Computed values

According to ωB97M-V/SMD//B3LYP-D4 with no outer waters, [Ba(C2H3O2)(H2O)7]+ in water (distorted dodecahedral, singlet, ligand bound by 1 carboxyl O; ligand, in any protonation state: acetate) has a highest occupied molecular orbital (HOMO) energy of -10.063 eV, a lowest virtual orbital energy εL (possibly a diffuse state) of 0.264 eV, an implicit solvation energy of -334.0 kJ mol⁻¹ and a total dipole moment (COM origin) of 16.58 D. According to RPBE-D3//r2SCAN+rVV10, hexafluoroacetylacetone (enol) adsorbed on fluorinated β-Ga2O3(010), with 2.9 terminal F and 8.7 bridging F per nm² (not dissociated, surface concentration 0.73E14 cm-2) (remark: not checked against measurements; the surface is metastable, as it has a lower form) has a binding energy to the surface (negative if bound) of -0.83 eV.